Ti-doped monoclinic HfO$_{2}$ (P21/c) with 12.5% of cation sites substituted, on a (111) polar-phase template at +2% epitaxial strain, in its own energetically favored orientation, one Hf$_{28}$Ti$_{4}$O$_{64}$ quasirandom configuration by r2SCAN+rVV10 => effective coordination number of Ti 6.2, mean bond length of Ti 2.024 Å, effective coordination number of Hf 6.7, mean bond length of Hf 2.119 Å, effective coordination number of O 3.4, mean bond length of O 2.103 Å
Al-doped rutile TiO$_{2}$ with 2 Al replacing Ti and 1 O vacancy per 8 formula units, epitaxial (101) film at a biaxial strain of 0%, most stable of the arrangements tested, Cm phase by r2SCAN+rVV10 (remark: not checked against measurements) => effective coordination number of Ti 5.4, largest displacement of Ti from its ideal site 0.44 Å, largest displacement of O from its ideal site 0.28 Å
Ti-doped monoclinic ZrO$_{2}$ (P21/c) with 12.5% of cation sites substituted, on a (111) polar-phase template at 0% epitaxial strain, in its own energetically favored orientation, one Zr$_{28}$Ti$_{4}$O$_{64}$ quasirandom configuration by r2SCAN+rVV10 (remark: the monoclinic phase is strongly distorted) => effective coordination number of Ti 5.3, mean bond length of Ti 1.965 Å, effective coordination number of Zr 6.2, mean bond length of Zr 2.123 Å, effective coordination number of O 3.1, mean bond length of O 2.101 Å
Al-doped rutile TiO$_{2}$ with 2 Al replacing Ti and 1 O vacancy per 16 formula units, most stable structure found, monoclinic Cm, (110) film epitaxially constrained to IrO$_{2}$ by r2SCAN+rVV10 (remark: not checked against measurements; the rutile cell can't hold a distortion that may lower it; for one orientation of the dopants) => effective coordination number of Ti 5, largest displacement of Ti from its ideal site 0.48 Å, largest displacement of O from its ideal site 0.21 Å